DFT results

## orthorhombic titanium disilicide (TiSi$_2$) (space group Cmcm), bound P–vacancy pair, with the vacancy on the Ti site,, vacancy creation plus P insertion beside 8 Si, PH$_3$ dissociating to supply P and give off H$_2$, removed Ti at the pure element's chemical potential
r2SCAN+rVV10 on rescaled r2SCAN geometries results
remark: not checked against measurements
energy of solution ΔE$_{sol}$ (ZPE not included): 4.44 eV
ZPE-corrected solution energy (ZPE from r2SCAN): 4.25 eV

## cubic cobalt monosilicide (CoSi) (space group P2$_1$3), bound N–vacancy pair, with the vacancy on the Co site,, N coordinated by 3 Si and 1 Co, vacancy formation energy included, N from NH$_3$ releasing H$_2$, removed Co referenced to elemental Co
DFT (r2SCAN) results
remark: not checked against measurements
energy of solution ΔE$_{sol}$ (ZPE not included): 4.42 eV
heat of solution with zero-point correction: 4.01 eV

## cubic hafnium carbide (HfC) (space group Fm-3m), Fe$_{C}$
optB86b-vdW on r2SCAN geometries results
remark: not checked against measurements
solution energy of Fe relative to bulk Fe and diamond: 5.75 eV

## single Ir impurity atom in amorphous BN with sp² bonding, charge state +2, E$_F$ at midgap, averaged over the lowest-energy site of each cell
DFT (r2SCAN) results
remark: not checked against measurements; the glass is a bond-switching model; the glass settled further in some cells; an electronic state is unsure
dissolution energy relative to bulk Ir: 4.18 eV
solution energy relative to a free iridium atom: -2.92 eV

## orthorhombic nickel monosilicide (NiSi) (space group Pnma), Ir$_{i}$
DFT (r2SCAN) results
remark: not checked against measurements; it pushes an atom of Ni off its site
dissolution energy of Ir, referenced to bulk Ir: 0.18 eV

## cubic zirconium carbide (ZrC) (space group Fm-3m), Os$_{C}$
DFT (r2SCAN) results
remark: not checked against measurements
solution energy of Os relative to bulk Os and diamond: 7.31 eV

## orthorhombic rhodium silicide (RhSi) (space group Pnma), Zr$_{Rh}$
optB86b-vdW on r2SCAN geometries results
remark: not checked against measurements; may not be converged with the cell's size
dissolution energy of Zr with elemental bulk Zr and Rh as reference states: 1.50 eV

## tetragonal Ta$_4$N$_5$ (space group I4/m), Ir$_{N}$, most stable of the symmetry-inequivalent sites, chemical-potential limits from the pure elements or the onset of spontaneous vacancies, other compounds neglected
PBEsol on r2SCAN geometries results
remark: not checked against measurements
heat of solution of bulk iridium at the Ta-rich limit: 2.03 eV
heat of solution of bulk iridium at the N-rich limit: 4.29 eV

## ScAl (space group Pm-3m), Mg on Sc's site
optB86b-vdW on r2SCAN geometries results
remark: not checked against measurements
dissolution energy of Mg with elemental bulk Mg and Sc as reference states: 0.87 eV

## orthorhombic zirconium disilicide (ZrSi$_2$) (space group Cmcm), Cd$_{Zr}$
optB86b-vdW on r2SCAN geometries results
remark: not checked against measurements
dissolution energy of Cd with elemental bulk Cd and Zr as reference states: 4.63 eV

## orthorhombic molybdenum mononitride (MoN) (space group Pnma), B$_{i}$, lowest-energy site, B referenced to B$_2$H$_6$ with H$_2$ as by-product
PBEsol on rescaled r2SCAN geometries results
remark: not checked against measurements; the defect's cell may have distorted, which slightly raises its energy
energy of solution ΔE$_{sol}$ (ZPE not included): 3.55 eV
ZPE-corrected solution energy (ZPE from r2SCAN): 3.24 eV

## amorphous phase of Y$_2$O$_3$, one He atom, lowest-energy interstitial site of one cell, centre 2.35 Å from the nearest pristine host atom, shortest contact with the host He···Y 2.45 Å
r2SCAN on r2SCAN+rVV10 geometries results
remark: not checked against measurements; a learned potential made the glass
solution energy (relative to the free gas, negative if bound): 0.32 eV

## cubic titanium nitride (TiN) (space group Fm-3m), interstitial vanadium atom
PBEsol on r2SCAN geometries results
remark: not checked against measurements
dissolution energy of V, referenced to bulk V: 7.94 eV

## cubic titanium carbide (TiC) (space group Fm-3m), Ge$_{Ti}$, rich limits from the elemental reference phases or the onset of spontaneous vacancy formation, neglecting secondary compound phases
optB86b-vdW on r2SCAN geometries results
remark: not checked against measurements
heat of solution of bulk germanium at the Ti-rich limit: 5.04 eV
heat of solution of bulk germanium at the C-rich limit: 4.17 eV

## hexagonal molybdenum monocarbide (MoC) (space group P-6m2), In$_{C}$, rich limits from the elemental reference phases or the onset of spontaneous vacancy formation, neglecting secondary compound phases
optB86b-vdW on r2SCAN geometries results
remark: not checked against measurements
heat of solution of bulk indium at the Mo-rich limit: 8.68 eV
heat of solution of bulk indium at the C-rich limit: 9.13 eV

## IrSi (space group Pnma), I trapped at a vacancy of Ir, I next to 6 Si and 4 Ir, including the vacancy's formation, I taken from I2 gas, removed Ir referred to the pure element
RPBE on rescaled r2SCAN geometries results
remark: not checked against measurements
energy of solution ΔE$_{sol}$ (ZPE not included): 5.43 eV
ZPE-corrected solution energy (ZPE from r2SCAN): 5.45 eV